First-principles data

We ran SevenNet-l3i5 (machine-learned potential) on Mo6C5 (C2/m) and found that its enthalpy of formation is -0.02 eV per atom.
We ran r²SCAN on TiCo2Si2 (I4/mmm) and found that its enthalpy of formation is -0.57 eV per atom.
We ran r²SCAN on Cu5S (C2/m) and found that its enthalpy of formation is 0.08 eV per atom.
We ran PBEsol on Ni4Mo3WS16 (C2) and found that its enthalpy of formation is -0.45 eV per atom.
We ran PBEsol on Mn4MgCaO10 (Amm2) (remark: not the ground state) and found that its enthalpy of formation is -1.81 eV per atom.
We ran LAK on PbInPt (P4/nmm) (remark: doubtful: it includes the strain energy of another functional's geometry) and found that its enthalpy of formation is -0.41 eV per atom.
We ran r2SCAN+D3(BJ)-ATM on ScPtCuGa (F-43m) and found that its enthalpy of formation is -0.76 eV per atom.
We ran HSE06 on VMoCr2N4 (P3m1) (P3m1 site ordering, fraction of unlike pairs = 4%) (remark: doubtful: it includes the strain energy of another functional's geometry) and found that its enthalpy of formation is -0.38 eV per atom.
When AlB2N2Sb (P3m1) is calculated with HSE06 (remark: doubtful: it includes the strain energy of another functional's geometry), the enthalpy of formation is 0.05 eV per atom.
We ran PBEsol on CoCuS2 (P63/mmc) and found that its enthalpy of formation is -0.36 eV per atom.
When AlGa3NSb3 (R3m) is calculated with LAK, the enthalpy of formation is 0.03 eV per atom.
When Ta2Pt (I4/mcm) is calculated with rVV10, the enthalpy of formation is -0.36 eV per atom.